[HSE12s] W4BaO12 (Im-3m, No. 229), Ti at the W position (Ti_W), 1 in 8: density of states within about 0.4 eV of the Fermi energy = 0.105 states/eV per atom
[HSE06 hybrid DFT] RhMnCaP2 (I-4m2, No. 119), (100) surface, 7.9 Å film (remark: doubtful: it includes the strain energy of another functional's geometry): γ_surf = 0.39 J m-2
[HSE06 hybrid DFT] Cs2RhF4Cl2 (I4/mmm): calculated bandgap = 2.18 eV
[HISS] L12-ordered PtFe3, Na at the Fe position (Na_Fe), 1 in 24 (remark: doubtful: the cells may differ in a second way, such as a distortion that only some of them made, so their differences needn't come from the stated change): density of states within about 0.4 eV of the Fermi energy = 0.304 states/eV per atom, spin polarisation near the Fermi level = -45.27 %, cell spin magnetic moment = 74.83 μ_B, maximum local spin moment = 3.441 μ_B